Calculated properties

Within r2SCAN+rVV10, one triplet O2 molecule in glassy GeO2 (energetically preferred site in one glass model, centered 2.76 Å from the nearest atom of the unperturbed network, closest approach O–O at 2.87 Å) (remark: not checked against measurements; a learned potential made the glass; the search can miss sites where the gas takes an electron or reacts) is found to have an insertion energy (from the gas phase, negative when bound) of -0.30 eV and a ZPE term in the dissolution energy of 0.03 eV.
Within RPBE on r2SCAN geometries, a Cd-on-vanadium substitution in divanadium nitride [P-31m] (remark: not checked against measurements) is found to have a dissolution energy of Cd with elemental bulk Cd and V as reference states of 4.25 eV.
amorphous W36Si14N50 with one added P atom (relaxation started from the biggest holes in the network, averaged over sites) was studied in DFT-r2SCAN (remark: not checked against measurements; a learned potential made the glass; the glass settled further at some sites), where its E_sol (ref. bulk P) equals 0.27 eV.
Within PBEsol on rescaled RPBE geometries, Br at a vacancy trap site in cobalt metal [Fm-3m] (FM, Br coordinated by 12 Co, including the vacancy formation energy, relative to Br2 gas) (remark: not checked against measurements) is found to have an energy of solution ΔE_sol (ZPE not included) of 2.38 eV and a heat of solution with the ZPE correction calculated in RPBE of 2.39 eV.